an optimally tuned hybrid (PBE-based) gives monoclinic ZrO2 [P21/c] a tuned share of exact exchange at short range of 24.4 % and a spread of the Wannier function that it's tuned on of 1.11 Å².
r²SCAN+rVV10 gives Cd2HgTe3 [No. 119] a volume of 34.6 Å³/atom.